Calculated properties

- aqueous [Sb(H$_2$SiO$_4$)(OH)$_2$(H$_2$O)]⁻ ion, seesaw, singlet, ligand bound by 1 O, protonated at O ×2; ligand, in any protonation state: silicate: ωB97M-V/SMD//B3LYP-D4 with no outer waters highest occupied MO energy -9.441 eV, lowest virtual orbital energy ε$_L$ (possibly a diffuse state) 0.805 eV, ΔG$_{solv}$ (implicit solvent) -337.9 kJ mol⁻¹, electric dipole moment with respect to the center of mass 10.50 D
- [Al(HCO$_3$)(OH)(H$_2$O)$_4$]⁺ in aqueous solution, octahedral, singlet, ligand bound by 1 O, protonated at O; ligand, in any protonation state: carbonate: ωB97M-V/SMD//B3LYP-D4 with no outer waters highest occupied MO energy -10.849 eV, lowest virtual orbital energy ε$_L$ (possibly a diffuse state) 0.416 eV, ΔG$_{solv}$ (implicit solvent) -344.7 kJ mol⁻¹, electric dipole moment with respect to the center of mass 5.64 D
- [Cu(NH$_3$)$_2$(OH)(H$_2$O)$_2$]⁺ in aqueous solution, square pyramidal, doublet: ωB97M-V/SMD//B3LYP-D4 with no outer waters highest occupied MO energy -9.646 eV, lowest virtual orbital energy ε$_L$ (possibly a diffuse state) -0.041 eV, ΔG$_{solv}$ (implicit solvent) -321.2 kJ mol⁻¹, electric dipole moment with respect to the center of mass 8.12 D
- [Te(OH)$_6$](aq), octahedral, singlet: ωB97M-V/SMD//B3LYP-D4 with no outer waters highest occupied MO energy -11.533 eV, lowest virtual orbital energy ε$_L$ (possibly a diffuse state) -0.443 eV, ΔG$_{solv}$ (implicit solvent) -108.5 kJ mol⁻¹, μ 5.81 D
- aqueous [Mn(C6H5O7)(H2O)4]⁻, octahedral, sextet, ligand bound by 2 carboxyl O, protonated at alcohol O; ligand, in any protonation state: citrate: ωB97M-V/SMD//B3LYP-D4 with no outer waters highest occupied MO energy -9.089 eV, lowest virtual orbital energy ε$_L$ (possibly a diffuse state) 0.582 eV, ΔG$_{solv}$ (implicit solvent) -487.3 kJ mol⁻¹, electric dipole moment with respect to the center of mass 29.66 D
- aqueous [WO3(O2)]²⁻, roughly trigonal bipyramidal, singlet, ligand bound by 2 O; ligand, in any protonation state: peroxide: ωB97M-V/SMD//B3LYP-D4 with no outer waters highest occupied MO energy -9.061 eV, lowest virtual orbital energy ε$_L$ (possibly a diffuse state) 1.156 eV, ΔG$_{solv}$ (implicit solvent) -905.8 kJ mol⁻¹, electric dipole moment with respect to the center of mass 0.53 D
- [MoO$_2$(C$_6$H$_5$O$_3$)(OH)(H$_2$O)](aq), distorted octahedral, singlet, ligand bound by 1 carbonyl O and 1 phenolic O; ligand, in any protonation state: maltolate: ωB97M-V/SMD//B3LYP-D4 with no outer waters highest occupied MO energy -8.900 eV, lowest virtual orbital energy ε$_L$ (possibly a diffuse state) 0.078 eV, ΔG$_{solv}$ (implicit solvent) -118.4 kJ mol⁻¹, μ 16.31 D
- [Co(HPO$_4$)(H$_2$O)$_5$](aq), octahedral, quartet, ligand bound by 1 phosphoryl O, protonated at phosphoryl O; ligand, in any protonation state: phosphate: ωB97M-V/SMD//B3LYP-D4 with no outer waters (remark: a structure keeps a stray imaginary mode) highest occupied MO energy -9.584 eV, lowest virtual orbital energy ε$_L$ (possibly a diffuse state) 0.520 eV, ΔG$_{solv}$ (implicit solvent) -321.9 kJ mol⁻¹, μ 24.46 D
- SnF$_2$(H$_2$O)$_4$²⁺ (aq), octahedral, singlet: ωB97M-V/SMD//B3LYP-D4 with no outer waters highest occupied MO energy -13.548 eV, lowest virtual orbital energy ε$_L$ (possibly a diffuse state) -0.611 eV, ΔG$_{solv}$ (implicit solvent) -999.4 kJ mol⁻¹, electric dipole moment with respect to the center of mass 3.11 D
- Zn(C$_5$H$_5$N)(H$_2$O)$_5$²⁺ (aq), octahedral, singlet, ligand bound by 1 ring N; ligand, in any protonation state: pyridine: ωB97M-V/SMD//B3LYP-D4 with no outer waters highest occupied MO energy -10.030 eV, lowest virtual orbital energy ε$_L$ (possibly a diffuse state) 0.318 eV, ΔG$_{solv}$ (implicit solvent) -828.5 kJ mol⁻¹, electric dipole moment with respect to the center of mass 11.33 D
- [Co(H$_2$P$_2$O$_7$)(H$_2$O)$_4$](aq), octahedral, quartet, ligand bound by 2 phosphoryl O, protonated at phosphoryl O ×2; ligand, in any protonation state: pyrophosphate: ωB97M-V/SMD//B3LYP-D4 with no outer waters highest occupied MO energy -10.073 eV, lowest virtual orbital energy ε$_L$ (possibly a diffuse state) 0.516 eV, ΔG$_{solv}$ (implicit solvent) -267.7 kJ mol⁻¹, μ 21.38 D
- [Fe(CH$_4$N$_2$S)(H$_2$O)$_5$]³⁺ complex in water, octahedral, sextet, ligand bound by 1 S; ligand, in any protonation state: thiourea: ωB97M-V/SMD//B3LYP-D4 with no outer waters highest occupied MO energy -10.235 eV, lowest virtual orbital energy ε$_L$ (possibly a diffuse state) -2.581 eV, ΔG$_{solv}$ (implicit solvent) -1766.7 kJ mol⁻¹, electric dipole moment with respect to the center of mass 11.15 D
- [VO$_2$(C$_4$H$_6$O$_6$)(H$_2$O)$_3$]⁺ in aqueous solution, distorted octahedral, singlet, ligand bound by 1 carboxyl O, protonated at alcohol O ×2 and carboxyl O ×2; ligand, in any protonation state: L-tartrate: ωB97M-V/SMD//B3LYP-D4 with no outer waters highest occupied MO energy -10.786 eV, lowest virtual orbital energy ε$_L$ (possibly a diffuse state) -0.320 eV, ΔG$_{solv}$ (implicit solvent) -405.8 kJ mol⁻¹, electric dipole moment with respect to the center of mass 16.64 D
- Zn(C$_3$H$_4$N$_2$)$_2$(H$_2$O)$_4$²⁺ (aq), octahedral, singlet, ligand bound by 2 ring N, protonated at ring N ×2; ligand, in any protonation state: pyrazole: ωB97M-V/SMD//B3LYP-D4 with no outer waters highest occupied MO energy -9.888 eV, lowest virtual orbital energy ε$_L$ (possibly a diffuse state) 0.332 eV, ΔG$_{solv}$ (implicit solvent) -780.9 kJ mol⁻¹, electric dipole moment with respect to the center of mass 12.87 D
- [Sr(H$_2$PO$_4$)(H$_2$O)$_7$]⁺ in aqueous solution, square antiprismatic, singlet, ligand bound by 1 phosphoryl O, protonated at phosphoryl O ×2; ligand, in any protonation state: phosphate: ωB97M-V/SMD//B3LYP-D4 with no outer waters highest occupied MO energy -10.322 eV, lowest virtual orbital energy ε$_L$ (possibly a diffuse state) 0.294 eV, ΔG$_{solv}$ (implicit solvent) -447.8 kJ mol⁻¹, electric dipole moment with respect to the center of mass 25.70 D
- [Zn(C$_4$H$_5$NO$_4$)(H$_2$O)$_3$](aq), octahedral, singlet, ligand bound by 1 amine N and 2 carboxyl O; ligand, in any protonation state: iminodiacetate: ωB97M-V/SMD//B3LYP-D4 with no outer waters highest occupied MO energy -9.648 eV, lowest virtual orbital energy ε$_L$ (possibly a diffuse state) 0.440 eV, ΔG$_{solv}$ (implicit solvent) -299.9 kJ mol⁻¹, μ 23.89 D
- HI dissolved in water, singlet: ωB97M-V/SMD//B3LYP-D4 with no outer waters highest occupied MO energy -10.072 eV, lowest virtual orbital energy ε$_L$ (possibly a diffuse state) 0.874 eV, ΔG$_{solv}$ (implicit solvent) -3.3 kJ mol⁻¹, μ 0.76 D
- C$_4$H$_6$O$_6$ dissolved in water, singlet, protonated at alcohol O ×2 and carboxyl O ×2; ligand, in any protonation state: L-tartrate: ωB97M-V/SMD//B3LYP-D4 with no outer waters highest occupied MO energy -10.452 eV, lowest virtual orbital energy ε$_L$ (possibly a diffuse state) 0.773 eV, ΔG$_{solv}$ (implicit solvent) -78.4 kJ mol⁻¹, μ 5.71 D
- [Ga(C$_3$H$_4$N$_2$)$_2$(H$_2$O)$_4$]³⁺ complex in water, octahedral, singlet, ligand bound by 2 ring N, protonated at ring N ×2; ligand, in any protonation state: imidazole: ωB97M-V/SMD//B3LYP-D4 with no outer waters highest occupied MO energy -9.687 eV, lowest virtual orbital energy ε$_L$ (possibly a diffuse state) 0.360 eV, ΔG$_{solv}$ (implicit solvent) -1628.9 kJ mol⁻¹, electric dipole moment with respect to the center of mass 3.16 D
- [Nb(C$_6$H$_6$O$_7$)(OH)$_3$](aq), distorted octahedral, singlet, ligand bound by 1 alcohol O and 2 carboxyl O, protonated at carboxyl O ×2; ligand, in any protonation state: citrate: ωB97M-V/SMD//B3LYP-D4 with no outer waters highest occupied MO energy -10.204 eV, lowest virtual orbital energy ε$_L$ (possibly a diffuse state) 0.336 eV, ΔG$_{solv}$ (implicit solvent) -155.1 kJ mol⁻¹, μ 9.02 D
- Ru(C$_6$H$_{12}$NO$_4$)(H$_2$O)$_2$²⁺ (aq), octahedral, doublet, ligand bound by 2 alcohol OH, 1 amine N and 1 carboxyl O, protonated at coordinated alcohol O ×2; ligand, in any protonation state: bicinate: ωB97M-V/SMD//B3LYP-D4 with no outer waters highest occupied MO energy -10.108 eV, lowest virtual orbital energy ε$_L$ (possibly a diffuse state) -1.304 eV, ΔG$_{solv}$ (implicit solvent) -965.5 kJ mol⁻¹, electric dipole moment with respect to the center of mass 20.53 D
- Au(NH$_3$)(OH)(H$_2$O)$_2$²⁺ (aq), square planar, singlet: ωB97M-V/SMD//B3LYP-D4 with no outer waters highest occupied MO energy -11.526 eV, lowest virtual orbital energy ε$_L$ (possibly a diffuse state) -1.707 eV, ΔG$_{solv}$ (implicit solvent) -1008.4 kJ mol⁻¹, electric dipole moment with respect to the center of mass 8.50 D
- [SnF$_6$]²⁻(aq), octahedral, singlet: ωB97M-V/SMD//B3LYP-D4 with no outer waters highest occupied MO energy -12.109 eV, lowest virtual orbital energy ε$_L$ (possibly a diffuse state) 0.541 eV, ΔG$_{solv}$ (implicit solvent) -820.1 kJ mol⁻¹, electric dipole moment with respect to the center of mass 0.01 D
- [Pt(NH$_3$)(OH)(H$_2$O)$_2$]⁺ in aqueous solution, square planar, singlet: ωB97M-V/SMD//B3LYP-D4 with no outer waters highest occupied MO energy -9.459 eV, lowest virtual orbital energy ε$_L$ (possibly a diffuse state) 0.649 eV, ΔG$_{solv}$ (implicit solvent) -333.7 kJ mol⁻¹, electric dipole moment with respect to the center of mass 9.22 D